{"compound": "gold (Au)", "space_group": "Fm3̄m", "method": "r²SCAN+rVV10", "energy of cohesion [eV per atom]": 3.82, "lab value": "cohesive energy 3.78 eV per atom (0 K)"}